Simulation summary

[DFT-HSE06] PbGeMo2Te6 [R3, #146]: computed bandgap energy = 0.0 eV